Simulation summary

DFT-HSE06 gives an As substitutional on Al in InAlP2 (P-4m2, No. 115) a closest arsenic–phosphorus distance, charge state +2 of 2.36 Å, an As off-site displacement, q = +2 of 0.00 Å, a closest arsenic–phosphorus distance, charge state 0 of 2.51 Å, an As off-site displacement, q = 0 of 0.04 Å, a closest arsenic–phosphorus distance, charge state -1 of 2.51 Å and an As off-site displacement, q = -1 of 0.01 Å.